Simulation summary

crystal, system, theory, remark, ¹⁷O C_Q [MHz]
a-InGaZnO₄ (cooling rate 3 K/ps), "O atom (bonded to 2 In and 1 Ga; 2.63 Å from the defect) at interstitial H (charge -1; as H on metal; nearest metals Zn at 1.6 Å, In at 1.8 Å, In at 3.4 Å, In at 3.4 Å and Zn at 3.4 Å)", LAK on r2SCAN geometries, such values missed their lab check; a learned potential made the glass; usually not the lowest form at this charge; includes a lasting rearrangement of the glass, 4.45